compound  system  theory  remark  result
gaseous SiF(OH)3  name: fluorotrihydroxysilane  ωB97M-V//ωB97X-D3(BJ)  not checked against measurements  ionisation energy (vertical) 12.27 eV; AIE 11.39 eV
gaseous BF3(NHMe2)  name: (dimethylamine)trifluoroboron  r²SCAN-D4//ωB97X-D3(BJ)  not checked against measurements  ionisation energy (vertical) 11.45 eV; adiabatic ionisation energy (cation relaxes to weakly associated fragments) 8.94 eV
gaseous ScCl2(SMe)  name: dichloro(methanethiolato)scandium  r²SCAN-D4//ωB97X-D3(BJ)  not checked against measurements  ionisation energy (vertical) 9.42 eV; AIE 8.77 eV; electron affinity (vertical) 1.32 eV; EA (adiabatic) 1.54 eV; vertical detachment energy (VDE) of the anion 1.75 eV
gaseous TeMe(SiH3)  name: methyl(silyl)tellurium  B2GP-PLYP-D3(BJ)//ωB97X-D3(BJ)  not checked against measurements  ionisation energy (vertical) 8.14 eV; AIE 7.95 eV; EA (adiabatic, anion made up of loosely associated fragments) 0.19 eV; anion VDE (anion is a weakly bound complex of fragments) 2.36 eV